DFT results

Compound & Case & Method & Remark & Shortest bond from adsorbate C to surface Cu [Å] \\
\hline
Co2(CO)8 on the bare copper (111) surface & intact molecule, surface coverage 1.14 nm^-2 & rev-vdW-DF2 & at best metastable, as a reacted form is lower in r2SCAN+rVV10 & 2.00 \\